First-principles data

| formula | case | theory | remark | result |
|---|---|---|---|---|
| regular Si-Si bond with added H and NH2 near the interface of nitrided SiO2 on Si(001) | z = 1.2 Å into Si, with z = 0 at interface 1 | HSE06 | one site in one model | net spin moment (charge state +2) 0.00 μB |
| S vacancy in the near-interface region of amorphous Al2O3 on a single MoS2 layer | 1.5 Å from interface 1 on the monolayer MoS2 side, 3-fold Mo-coordinated site | HSE06+D3(BJ) | one site in one model | net spin moment (charge state +1) 1 μB; shortest distance across the vacancy, Mo-Mo (charge state +1) 3.11 Å; largest Hirshfeld spin of one atom, on Mo (charge state +1) 0.14 μB |
| interstitial oxygen close to the interface between Al2O3 and Al0.25Ga0.75N(0001) | 3.8 Å on the Al2O3 side of interface 1 (Ga-face Al0.25Ga0.75N(0001)/a-Al2O3), bonded to 2 Al + 1 O at charge 0 and to 3 Al at charge -2 | HSE06 | one site in one model | net spin moment (charge state -2) 0.00 μB; length of the O atom's shortest bond, to Al (charge state -2) 1.700 Å; intrinsic atomic orbital (IAO) charge of the O atom (charge state -2) -0.95 e |
| gallium vacancy near the interface of Al2SiO5 with the (0001) surface of GaN | 6.1 Å into the GaN from interface 1 (Ga-face (0001) GaN against Al2SiO5), site bonded to 4 N | HSE06 | one site in one model | net spin moment (charge state 0) 3 μB; shortest distance across the vacancy, N-N (charge state 0) 3.43 Å; largest Hirshfeld spin of one atom, on N (charge state 0) 0.65 μB |